We ran HSE06 on r2SCAN geometries on an In atom (neighbours O at 2.07, 2.10, 2.10, 2.16 and 2.44 Å; nearest metal In at 3.13 Å; 3.77 Å from the defect) at interstitial H (charge +1; as a hydroxyl; nearest metals Ga at 2.6 Å, Zn at 2.7 Å, In at 2.7 Å, In at 3.0 Å and In at 3.0 Å) in amorphous InGaZnO4 quenched at 270 K/ps (remark: such values missed their lab check, which had only other elements; a learned potential made the glass; includes a lasting rearrangement of the glass) and found that its ¹¹⁵In quadrupolar coupling constant C_Q is 93 MHz and its asymmetry η_Q of the quadrupole coupling tensor is 0.48.